DFT results

TiNb11 (No. 65), -2% [100] uniaxial strain by r2SCAN meta-GGA (remark: doubtful: the k-mesh, or the interpolation on it, may be too coarse) -> shortest distance from Nb to its first shell of neighbours 2.809 Å
CaNb2S6 (No. 12) by HSE06 hybrid DFT -> shortest distance from Nb to its first shell of neighbours 2.243 Å, longest distance from Nb to its first shell of neighbours 2.772 Å
TiHf2NbO8 (No. 8) by r2SCAN meta-GGA -> shortest distance from Nb to its first shell of neighbours 1.988 Å, longest distance from Nb to its first shell of neighbours 2.053 Å
R-Nb2O5 (C2/m) by HSE06 hybrid DFT -> shortest distance from Nb to its first shell of neighbours 1.761 Å, longest distance from Nb to its first shell of neighbours 2.205 Å
NbW2Mo8 (C2/m) by r2SCAN meta-GGA -> shortest distance from Nb to its first shell of neighbours 2.752 Å, longest distance from Nb to its first shell of neighbours 2.763 Å
Nb2Co7 (C2/m) by DFT (PBEsol) -> shortest distance from Nb to its first shell of neighbours 2.630 Å